Simulation summary

- Li₂Mg₂NO₉P₃ (P2₁3), O vacancy defect, 12b position, fractional coordinates 0.01, 0.89, 0.21, equilibrated with the material's decomposition products: r²SCAN with HSE06 band edges (remark: further charges may be stable) E_f(q = +2, EF = E_VBM) -3.62 eV, E_f(q = +1, EF = E_VBM) -0.95 eV, E_f(q = 0, EF = E_VBM) 1.51 eV, E_f(q = -1, EF = E_VBM) 7.47 eV, E_f(q = -2, EF = E_VBM) 14.18 eV